Simulation summary

formula & system & functional & remark & result \\
\hline
sp²-bonded amorphous phase of BN & reaction B-N + HF → B-F + H-N of one molecule with one B-N bond, attack on B bonded to 3 N, cleaving one typical 1.44 Å bond to N that links 3 B, at 104° and 120° to that bond & rev-vdW-DF2 on r2SCAN+rVV10 geometries & the same calculation in r2SCAN+rVV10 missed its lab check on reaction energies; the glass is a bond-switching model; the molecule falls apart with no barrier & energy of reaction from the separated gas molecule and glass, negative when energetically favored -0.67 eV \\
non-crystalline InGaZnO4 & O atom (bonded to 1 In, 2 Ga and 1 Zn; 3.18 Å from the defect) at an O vacancy holding one H (charge -1; as H on metal; the missing O was bonded to 1 In and 3 Ga; nearest metals Ga at 2.0 Å, Ga at 2.2 Å, Ga at 2.5 Å, In at 2.5 Å and In at 2.9 Å) & r²SCAN & not checked against measurements; a learned potential made the glass; metals trap two of the electrons, and in HSE06 such forms are almost never as stable as charge +1; without the cell's charged background, about 0.2 eV higher per unit of positive charge; with the core hole its sign may differ & initial-state contribution to the O 1s binding energy shift from the average over O atoms in the defect-free film 0.84 eV; initial-state O 1s core-level binding energy shift relative to the same atom in the defect-free structure 0.36 eV \\
aqueous cleavage of the Si-O bond of Si(OSi(OH)3)2F-OSi(OH)3 (a cluster model of SiO2) by HF & associative pathway, 3 additional explicit waters, etchant concentration 1 mol/L & LC-ωPBE-D3(BJ)/SMD//B3LYP-D4 & this method missed its lab check; the change with temperature is unreliable & log10 k (Eyring, per bond, k in s⁻¹, 80 °C, 1 M etchant) 3.0 \\
gas-phase dissociative ionization e⁻ + WCp(NO) → W(NO) + Cp⁺ + 2 e⁻ & - & B2GP-PLYP-D3(BJ)//ωB97X-D3(BJ) & not checked against measurements; a ground state's spin is unsure & thermochemical threshold at 0 K 12.75 eV \\